Calculated properties

Within r²SCAN, Ba2EuNbO6 [C2/c] is found to have a site moments (Eu) of 5.92 μB.
monoclinic sodium vanadium molybdenum oxide NaVMo₂O₈ [C2/m, no. 12] was studied in r2SCAN+U, where its site moments (V) equals 1.50 μB and its site moments (Mo) equals 0.04 μB.